Calculated properties

Q: What does r2SCAN on r2SCAN+rVV10 geometries give for the adsorbed product of the step Ti(NMe2)4 → Ti(NMe2)3* + NMe2* on clean Ta(110) (coverage 0.81 × 10¹⁴ cm⁻²) (remark: the product may have lower forms)?
A: The work function Φ of the adsorbate/substrate system is 3.09 eV.

Task: estimate the r2SCAN on r2SCAN+rVV10 geometries result for intact adsorbed NH on clean C54-TiSi₂(001) (coverage 0.64 × 10¹⁴ cm⁻²) (remark: the thin slab distorts; the surface is metastable, as it has a lower form).
Answer: work function Φ of the adsorbate/substrate system 3.59 eV

Task: estimate the r2SCAN on r2SCAN+rVV10 geometries result for intact adsorbed SiH2Cl2 on clean W(110) (coverage 0.88 × 10¹⁴ cm⁻²) (remark: at best metastable, as a reacted form is lower).
Answer: work function Φ of the adsorbate/substrate system 5.04 eV

Task: estimate the r2SCAN on r2SCAN+rVV10 geometries result for reacted CF (split into C (on N and Ta) and F (on Ta)) on bare cubic TaN(100), distorted (coverage 0.65 per nm²) (remark: the thin slab distorts; the surface is metastable, as it has a lower form; other products may be lower).
Answer: work function Φ of the adsorbate/substrate system 3.73 eV

Q: What does r2SCAN on r2SCAN+rVV10 geometries give for intact adsorbed Zr(NMe2)4 on clean Al(111) (coverage 0.91 × 10¹⁴ cm⁻²)?
A: The work function Φ of the adsorbate/substrate system is 2.86 eV.

Task: estimate the r2SCAN on r2SCAN+rVV10 geometries result for intact adsorbed Sn(NMe2)4 on clean TiN(100) surface (coverage 0.86 × 10¹⁴ cm⁻²) (remark: at best metastable, as a reacted form is lower).
Answer: work function Φ of the adsorbate/substrate system 2.25 eV

Task: estimate the r2SCAN on r2SCAN+rVV10 geometries result for intact adsorbed TaCl5 on bare Co(0001) (coverage 1.19 per nm²).
Answer: work function Φ of the adsorbate/substrate system 5.48 eV

Task: estimate the r2SCAN on r2SCAN+rVV10 geometries result for reacted Sn(NMe2)4 (split into C6H18N3Sn (on Cu) and C2H6N (on Cu)) on clean Cu(111) (coverage 0.67 × 10¹⁴ cm⁻²) (remark: other products may be lower).
Answer: work function Φ of the adsorbate/substrate system 4.04 eV

Q: What does r2SCAN on r2SCAN+rVV10 geometries give for intact adsorbed HCOOH on clean Pd(111) (coverage 0.95 × 10¹⁴ cm⁻²)?
A: The work function Φ of the adsorbate/substrate system is 4.75 eV.

Task: estimate the r2SCAN on r2SCAN+rVV10 geometries result for reacted SiHCl3 (split into Cl2Si (on Rh), H (on Rh) and Cl (on Rh)) on clean Rh(111) (coverage 1.01 × 10¹⁴ cm⁻²) (remark: other products may be lower).
Answer: work function Φ of the adsorbate/substrate system 5.24 eV